| compound | symmetry | theory | compression modulus [GPa] |
|---|---|---|---|
| Zr2Ni2Si3 (zirconium nickel silicide) | Cmcm | r2SCAN meta-GGA | 172 |